DFT results

Compound	Space group	Theory	Remark	Highest phonon wavenumber at q = 0 (without LO–TO splitting) [1/cm]
ZrPdGe	P-6m2	HSE	without LO-TO splitting	238
Ti6MoCo5	Immm	EAM (force field)	without LO-TO splitting	298
Zr2RuGe2	P4/mbm	GGA-PBEsol	without LO-TO splitting	287
Sc2MoO6	I-42m	PET-OMat-S (machine-learned potential)	without LO-TO splitting	885
LaFeSn2	Cmcm	MACE-MPA-0 (machine-learned potential)	without LO-TO splitting	214
LaMnAl	Imma	MACE-MPA-0 (machine-learned potential)	without LO-TO splitting	199
C6H8N2O4S	P21/m	SevenNet-0+D3(BJ) (machine-learned potential)	without LO-TO splitting	3324
ordered WTe0.75Se1.25	Cm	PET-MAD-S 1.6+D3(BJ) (machine-learned potential)	without LO-TO splitting	293